Calculated properties

Crystal	Symmetry	Case	Method	Result
ZrTa₄	Fmmm	-	DFT-PBEsol	electronic density of states near the Fermi level (within about 0.2 eV) 1.438 states/eV per atom
Pb₂HfNbSe₆	P4/mmm	-	DFT-HSE06	electronic density of states near the Fermi level (within about 0.2 eV) 0.308 states/eV per atom
Ti₄InN₂S	P6̄m2	biaxial ε∥ = -1.2%, (112̄0) plane	r2SCAN+SOC	electronic density of states near the Fermi level (within about 0.2 eV) 0.520 states/eV per atom
Hf₂NbB₆	P6/mmm	-	DFT-PBEsol	electronic density of states near the Fermi level (within about 0.2 eV) 0.203 states/eV per atom; Hill shear modulus 234.8 GPa; polycrystalline Young's modulus (Hill) 549.4 GPa; elastic stiffness coefficient c11 608.7 GPa; elastic stiffness coefficient c12 88.10 GPa; elastic stiffness coefficient c13 164.7 GPa